Simulation summary

HfO2(001) (monoclinic, hydroxylated, bridging OH at 7.6 nm⁻²), surface Hf atom (bonded to 6 O, and to O of the adsorbate; 1.1 Å below the adsorbate-free surface's top heavy atom) beside intact adsorbed H2O2, adsorption density 0.95 nm⁻² by r2SCAN+rVV10 -> min. Hf-O bond distance 1.98 Å, largest bond length d(Hf–O) 2.23 Å, Hf(surface)-O(adsorbate) bond distance 2.37 Å